Ga₃PtZr₄ (Pmm2), substitutional Pd on the Pt site, 1 in 4 | r2SCAN meta-GGA | cell parameter a: 3.869 Å | lattice parameter b: 3.876 Å | unit-cell edge length c: 10.31 Å | ⟨d⟩ from the doped site to its 9 NNs: 2.837 Å | relative change in volume per atom: -0.018 %
perovskite AlTi₃C, substitutional Ga on the Al site, 1 in 8 | r2SCAN meta-GGA | cell parameter a: 4.164 Å | ⟨d⟩ from the doped site to its 12 NNs: 2.935 Å | relative change in volume per atom: -0.190 %
Al₄Ga₃InP₈ (P1), substitutional Si on the Ga site (site 2 of 3), 1 in 6 | r2SCAN meta-GGA | cell parameter a: 3.931 Å | lattice parameter b: 8.653 Å | unit-cell edge length c: 10.28 Å | ⟨d⟩ from the doped site to its 4 NNs: 2.279 Å | relative change in volume per atom: -0.815 %
CaSb (R3m), substitutional Bi on the Sb site (site 2 of 2), 1 in 16 | r2SCAN meta-GGA | cell parameter a: 4.890 Å | unit-cell edge length c: 19.24 Å | ⟨d⟩ from the doped site to its 7 NNs: 3.204 Å | relative change in volume per atom: 0.352 %
Ca2Zn3Ga4Al (P-4m2), Ni substituting for Al, 1 in 4 | r2SCAN meta-GGA | cell parameter a: 4.105 Å | unit-cell edge length c: 11.09 Å | ⟨d⟩ from the doped site to its 8 NNs: 2.648 Å | relative change in volume per atom: -0.895 %
MgTaN2 (I41/amd), O substituting for N, 1 in 16 | r2SCAN meta-GGA | cell parameter a: 4.295 Å | unit-cell edge length c: 8.834 Å | ⟨d⟩ from the doped site to its 6 NNs: 2.220 Å | relative change in volume per atom: 0.210 %
Zn₂Ag₂CaBa (P3̄m1) | r2SCAN meta-GGA | cell parameter a: 4.662 Å | unit-cell edge length c: 8.128 Å | mass density: 5.685 g/cm³ | ⟨d_NN⟩: 2.924 Å | minimum nearest-neighbour distance: 2.692 Å
A15 Nb3Sn (Pm-3n), As substituting for Nb, 1 in 24 | r2SCAN meta-GGA | cell parameter a: 5.305 Å | ⟨d⟩ from the doped site to its 14 NNs: 3.118 Å | relative change in volume per atom: 0.020 %
Ti2RhS4 (C2/m) | r2SCAN meta-GGA | cell parameter a: 12.79 Å | lattice parameter b: 3.428 Å | unit-cell edge length c: 5.896 Å | mass density: 4.690 g/cm³ | ⟨d_NN⟩: 2.415 Å | lattice angle β of the conventional cell: 116.5 °
TaLuO₄ (P2₁/c), substitutional Hf on the Ta site, 1 in 8 | r2SCAN meta-GGA | cell parameter a: 7.498 Å | lattice parameter b: 5.231 Å | unit-cell edge length c: 7.487 Å | ⟨d⟩ from the doped site to its 6 NNs: 2.077 Å | relative change in volume per atom: 0.137 %
cinnabar-type CdTe, substitutional Mg on the Cd site, 1 in 12 | DFT (PBEsol) | cell parameter a: 4.513 Å | unit-cell edge length c: 10.29 Å | ⟨d⟩ from the doped site to its 4 NNs: 2.816 Å | relative change in volume per atom: -0.214 %
SnHfS₄ (P3̄m1), substitutional Al on the Sn site, 25% Al | r2SCAN+D3(BJ) | cell parameter a: 3.627 Å | unit-cell edge length c: 23.20 Å | ⟨d⟩ from the doped site to its 6 NNs: 2.412 Å | relative change in volume per atom: -2.451 %